First-principles data

Q: What does r2SCAN give for LiTlO₂ [Pnma, No. 62]?
A: The mass density is 8.20 g/cm3 and the cohesive energy is 3.61 eV atom⁻¹.